DFT results

Q: What does HSE06@PBE give for Pb₂ZrSnO₆ (space group P4mm, #99)?
A: The theoretical energy band gap is 3.47 eV.

Task: estimate the LDA result for AuCuSn2 (space group P-3m1) (+3% uniaxial strain along [0001], other dimensions held).
Answer: theoretical energy band gap 0.00 eV

Task: estimate the LDA (VWN) result for carborundum (space group P6₃/mmc, #194) (under 8 GPa pressure).
Answer: theoretical energy band gap 0.00 eV
In experiments on SiC (α (hexagonal), P63mc) at ambient pressure, the band gap is 3.1 eV.

Q: What does PBEsol give for Hf₂NbO₆ (space group P3̄m1, #164) (-1.5% isotropic strain within the (0001) plane)?
A: The theoretical energy band gap is 0.00 eV.

Q: What does r2SCAN+rVV10 give for GaB₃N₄ (space group Imm2, #44) (under 3 GPa pressure)?
A: The theoretical energy band gap is 1.52 eV.

Q: What does r2SCAN+D4 give for Mg₃Al₂O₆ (space group R3m, #160) (-0.8% isotropic strain within the (0001) plane)?
A: The theoretical energy band gap is 4.43 eV.

Q: What does PBEsol give for baddeleyite-type TiO2 (space group P21/c)?
A: The theoretical energy band gap is 2.20 eV.
In experiments on TiO2 (phase not stated), the band gap is 3.0 eV (298 K).

Task: estimate the PBE result for H2TaNbO6 (space group R3).
Answer: theoretical energy band gap 2.43 eV

Task: estimate the GFN1-xTB (tight binding) result for SbB₃N₄ (space group P6̄m2, #187) (lattice fixed to that of AlB₃N₄) (remark: doubtful: it relaxed to a cell whose proportions differ from the given one's by over 8%).
Answer: theoretical energy band gap 0.00 eV

Task: estimate the B3PW91 result for fluorite-type barium dichloride.
Answer: theoretical energy band gap 7.31 eV

Q: What does HSE06@PBE give for CdHfP₂ (space group R3m, #160) (under 1 GPa pressure)?
A: The theoretical energy band gap is 1.28 eV.

Task: estimate the HSE06@PBE result for In₃Ga₄AlSe₈ (space group P3m1, #156) ([11̄00] axis strained uniaxially by -1%).
Answer: theoretical energy band gap 1.38 eV

Q: What does MS2 give for Ni₂GeSi (space group P2₁/m, #11)?
A: The theoretical energy band gap is 0.00 eV.

Task: estimate the GW (G₀W₀@LDA) result for CsAuTe (space group Pmma, #51).
Answer: theoretical energy band gap 1.77 eV

Q: What does revPBE+D3(BJ) give for cadmium(II) telluride (space group P6₃/mmc, #194)?
A: The theoretical energy band gap is 0.00 eV.
In experiments on CdTe (β, F-43m), the band gap is 1.44 eV (300 K).

Q: What does PBEsol give for PbLaAlO₄ (space group I4mm, #107)?
A: The theoretical energy band gap is 2.33 eV.